Calculated properties

Calculations on tetragonal LaCoNb₂O₇Br (P4/mmm, tetragonal) (+1.5% (001) biaxial strain) with AM05 yield a net moment of 0.25 μB per atom.
With HSE06, we obtain for Y3Ni3Zn2N2 (R-3m) a density of states within about 0.4 eV of the Fermi level of 0.286 states/eV per atom.
With LDA, we obtain for cubic NbRuCoIr (F4̄3m, cubic) (remark: doubtful: it includes the strain energy of another functional's geometry) an energy of formation of 0.15 eV per atom.
Calculations on W2ReS4Se2 (Cm) (at 1 GPa) with rev-vdW-DF2 yield a volume of 18.3 Å³ per atom.